First-principles data

DFT-r2SCAN run on RbC3O3 [C2/m] finished: ω_max = 1677 cm⁻¹, ⟨ω_ph⟩ = 599 cm⁻¹, θ_D (from mean phonon frequency) = 1149 K, maximum phonon gap = 202 cm⁻¹, zero-point energy = 111.4 meV/atom, specific heat capacity at constant volume c_V (T = 298 K) = 0.619 J/(g K)
r2SCAN+rVV10 run on Hg2CdTe3 [Cc] (remark: may be too low, without LO-TO splitting) finished: ω_max = 153 cm⁻¹
r2SCAN+rVV10 run on InSiS3 [P-31m] finished: ω_max = 591 cm⁻¹, ⟨ω_ph⟩ = 252 cm⁻¹, θ_D (from mean phonon frequency) = 484 K, maximum phonon gap = 89 cm⁻¹, zero-point energy = 46.9 meV/atom, specific heat capacity at constant volume c_V (T = 298 K) = 0.450 J/(g K)
DFT-r2SCAN run on Ba3Y2ReO9 [P-3m1] (remark: has imaginary modes; may be too low, without LO-TO splitting) finished: ω_max = 809 cm⁻¹
r2SCAN+rVV10 run on γ-PdCl2 [P21/c] finished: ω_max = 347 cm⁻¹, highest zone-centre LO frequency = 346 cm⁻¹, ⟨ω_ph⟩ = 196 cm⁻¹, θ_D (from mean phonon frequency) = 376 K, maximum phonon gap = 33 cm⁻¹, zero-point energy = 36.5 meV/atom
DFT-r2SCAN run on RbCuC2 [P4_2/mmc] finished: ω_max = 1992 cm⁻¹, ⟨ω_ph⟩ = 369 cm⁻¹, θ_D (from mean phonon frequency) = 708 K, maximum phonon gap = 1297 cm⁻¹, zero-point energy = 68.7 meV/atom, specific heat capacity at constant volume c_V (T = 298 K) = 0.461 J/(g K)
DFT-r2SCAN run on ZnIrSbO6 [P4_2nm] finished: ω_max = 779 cm⁻¹, ⟨ω_ph⟩ = 385 cm⁻¹, θ_D (from mean phonon frequency) = 739 K, maximum phonon gap = 64 cm⁻¹, zero-point energy = 71.6 meV/atom, specific heat capacity at constant volume c_V (T = 298 K) = 0.348 J/(g K)
DFT-r2SCAN run on Bi2IrO6 [Pc] (remark: may be too low, without LO-TO splitting) finished: ω_max = 720 cm⁻¹